First-principles data

methylated amorphous SiO2 with 2.8 × 10¹⁴ Si-CH3/cm² and 1.4 × 10¹⁴ OH/cm² (SiOCH model), inhibitor layer of butanoic acid (bound by nPrCOOH + OH* → C4H7O2* + H2O), 1.45 nm² of surface per supercell; rev-vdW-DF2//r2SCAN+rVV10 (remark: r2SCAN+rVV10 missed its lab check on layers' densities and losses; another form might fill its gaps; one patch of a glass that a learned potential made; the slab may have a lower form); reaction energy per added molecule from 0 to 0.7 per nm² -0.10 eV; reaction energy per added molecule from 0.7 to 1.4 per nm² 0.79 eV
Cu(111) (clean surface), inhibitor layer of acetone (bound by acetone → C3H5O* + ½ H2), 1.48 nm² of surface per supercell; RPBE//r2SCAN+rVV10 (remark: r2SCAN+rVV10 missed its lab check on layers' densities and losses; the full layer is unfavourable at 200 °C and 100 Pa); reaction energy per added molecule from 4 to 4.7 per nm² 1.57 eV; reaction energy per added molecule from 4.7 to 5.4 per nm² 2.24 eV
amorphous HfO2 with 6.7 F per nm², inhibitor layer of (dimethylamino)trimethylsilane (bound by SiMe3(NMe2) + F* → C2H6N* + SiC3H9F), 1.19 nm² cell; rev-vdW-DF2//r2SCAN+rVV10 (remark: r2SCAN+rVV10 missed its lab check on layers' densities and losses; another form might fill its gaps; one patch of a glass that a learned potential made; the slab has a lower form; this layer may not form); reaction energy per added molecule from 1.7 to 2.5 per nm² 0.00 eV; reaction energy per added molecule from 2.5 to 3.3 per nm² 0.47 eV
clean (100) facet of TiN, ordered monolayer of the carboxylic acid C5H10O2 (R-COOH → RCOO* + ½ H2, R = butyl); r2SCAN+rVV10 on rev-vdW-DF2 geometries (remark: not checked against measurements; a small difference, which magnifies errors); differential reaction energy per molecule from 3.20 to 3.74 molecules/nm² (negative = favorable) -2.6 eV; differential reaction energy per molecule from 3.74 to 4.48 molecules/nm² (negative = favorable) -2.9 eV
adsorbate-free Mo(110) surface, ordered monolayer of the alkyne C20H38 (R-C≡CH → RCC* + ½ H2, R = octadecyl); optB88-vdW on rev-vdW-DF2 geometries (remark: not checked against measurements; a small difference, which magnifies errors); differential reaction energy per molecule from 3.58 to 4.09 molecules/nm² (negative = favorable) -4.7 eV; differential reaction energy per molecule from 4.09 to 4.77 molecules/nm² (negative = favorable) -5.5 eV
Cu2O(100) with 5.6 bridging OH/nm² (model of native copper oxide), inhibitor layer of 3-hexyne (bound by hexyne + H* → C6H11*), 1.43 nm² of surface per supercell; r2SCAN+rVV10 (remark: this method missed its lab check on layers' densities and losses; this layer may not form); reaction energy per added molecule from 0 to 0.7 per nm² -1.74 eV; reaction energy per added molecule from 0.7 to 1.4 per nm² -1.81 eV; reaction energy per added molecule from 1.4 to 2.1 per nm² -1.82 eV; reaction energy per added molecule from 2.1 to 2.8 per nm² -1.76 eV; reaction energy per added molecule from 2.8 to 3.5 per nm² -0.68 eV
bare rutile SnO2(110), ordered monolayer of the thiol C8H18S (R-SH → RS* + H*, R = octyl, H* on a surface anion); optB88-vdW on rev-vdW-DF2 geometries (remark: not checked against measurements; sensitive to the slab's thickness; a small difference, which magnifies errors; at one density or more, the slab's gap closes, so charge may pass between its sides); differential reaction energy per molecule from 3.11 to 4.66 molecules/nm² (negative = favorable) -1.0 eV
amorphous Al2O3 with 7.2 OH per nm², inhibitor layer of tris(dimethylamino)(methyl)silane (bound by SiMe(NMe2)3 + H* → SiC5H15N2* + C2H7N), 1.11 nm² cell; rev-vdW-DF2//r2SCAN+rVV10 (remark: r2SCAN+rVV10 missed its lab check on layers' densities and losses; one patch of a glass that a learned potential made; the full layer is bonded otherwise than a lone molecule; the slab has a lower form); reaction energy per added molecule from 0.9 to 1.8 per nm² -1.23 eV; reaction energy per added molecule from 1.8 to 2.7 per nm² -0.05 eV
TiO2 (anatase, (101) surface, no adsorbates), ordered monolayer of the thiol C6H6S (R-SH → RS* + H*, R = phenyl, H* on a surface anion); optB88-vdW on rev-vdW-DF2 geometries (remark: not checked against measurements; a small difference, which magnifies errors; at one density or more, protons moved, so the layer isn't quite the equation's product); differential reaction energy per molecule from 2.58 to 3.45 molecules/nm² (negative = favorable) -0.3 eV
clean (001) surface of C54-TiSi2, inhibitor layer of (dimethylamino)trimethylsilane (bound by SiMe3(NMe2) → SiC3H9* + C2H6N*), 1.57 nm² of surface per supercell; r2SCAN+rVV10 (remark: this method missed its lab check on layers' densities and losses; the slab has a lower form); reaction energy per added molecule from 0 to 0.6 per nm² -1.38 eV; reaction energy per added molecule from 0.6 to 1.3 per nm² -1.20 eV
a-Si3N4 with 4.3 NH2/nm² and 4.3 NH/nm², inhibitor layer of iodoethane (bound by EtI + H* → C2H5* + HI), 1.16 nm² of surface per supercell; r2SCAN+rVV10 (remark: this method missed its lab check on layers' densities and losses; one patch of a glass that a learned potential made; the slab has a lower form; this layer may not form); reaction energy per added molecule from 0 to 0.9 per nm² 0.18 eV; reaction energy per added molecule from 0.9 to 1.7 per nm² 0.23 eV; reaction energy per added molecule from 1.7 to 2.6 per nm² 0.26 eV; reaction energy per added molecule from 2.6 to 3.4 per nm² 0.22 eV; reaction energy per added molecule from 3.4 to 4.3 per nm² 0.17 eV
(001) face of bare monoclinic WO3, ordered monolayer of the carboxylic acid C11H5F17O2 (R-COOH → RCOO* + H*, R = 1H,1H,2H,2H-perfluorodecyl, H* on a surface anion); optB88-vdW on rev-vdW-DF2 geometries (remark: not checked against measurements; a small difference, which magnifies errors; at one density or more, protons moved, so the layer isn't quite the equation's product); differential reaction energy per molecule from 1.84 to 3.69 molecules/nm² (negative = favorable) -2.7 eV
W(110) (clean surface), inhibitor layer of hexamethyldisilazane (bound by SiMe3(NHSiMe3) → Si2C6H18N* + ½ H2), 1.48 nm² of surface per supercell; r2SCAN+rVV10 (remark: this method missed its lab check on layers' densities and losses; a molecule has in effect broken; its electronic state is in doubt); reaction energy per added molecule from 2 to 2.7 per nm² 0.18 eV
Si(111), with one H on each top Si atom, ordered monolayer of the alkyne C20H38 (Si-H* + R-C≡CH → Si-CH=CHR*, R = octadecyl); BEEF-vdW on rev-vdW-DF2 geometries (remark: not checked against measurements; a small difference, which magnifies errors); differential reaction energy per molecule from 3.13 to 3.91 molecules/nm² (negative = favorable) -3.4 eV; differential reaction energy per molecule from 3.91 to 5.21 molecules/nm² (negative = favorable) 3.9 eV
Ru(0001) (clean surface), inhibitor layer of butylphosphonic acid (bound by BuPO3H2 → PC4H10O3* + ½ H2), 1.57 nm² of surface per supercell; RPBE//r2SCAN+rVV10 (remark: r2SCAN+rVV10 missed its lab check on layers' densities and losses); reaction energy per added molecule from 3.8 to 4.4 per nm² -0.29 eV; reaction energy per added molecule from 4.4 to 5.1 per nm² 2.26 eV; reaction energy per added molecule from 5.1 to 5.7 per nm² 2.33 eV; reaction energy per added molecule from 5.7 to 6.3 per nm² 7.75 eV
hydroxylated hexagonal La2O3(0001), with 10.0 OH per nm², inhibitor layer of butanethiol (bound by BuSH + OH* → C4H9S* + H2O), 1.20 nm² cell; r2SCAN+rVV10 (remark: this method missed its lab check on layers' densities and losses; the slab has a lower form); reaction energy per added molecule from 5 to 5.8 per nm² 0.14 eV; reaction energy per added molecule from 5.8 to 6.7 per nm² 1.05 eV